Calculated properties

We ran r2SCAN on HSE06 geometries on a platinum-for-titanium substitution in tetragonal TiSrO$_{3}$ (I4/mcm, #140) (charge +1, spin 1/2, about C1 symmetry, nucleus: Sr with 12 O at 2.64 to 2.86 Å, 3.38 Å from the atom with the most spin) (remark: some of the distortion may be the host's own) and found that its quadrupole coupling eQVzz/h of ⁸⁷Sr is 8.32 MHz and its net spin on the atom (in its Voronoi cell) is 0.001 electrons.
We ran HSE06 hybrid DFT on a strontium-for-aluminum substitution in AlN (charge +2, spin 3/2, about Cs symmetry, nucleus: Sr with 5 N at 2.26 to 2.93 Å, part of the defect, 2.3 Å from the atom with the most spin) (remark: the ground state is unsure; rough, as it's sensitive to the k-mesh) and found that its quadrupole coupling eQVzz/h of ⁸⁷Sr is -39.8 MHz and its field-gradient asymmetry η is 0.49.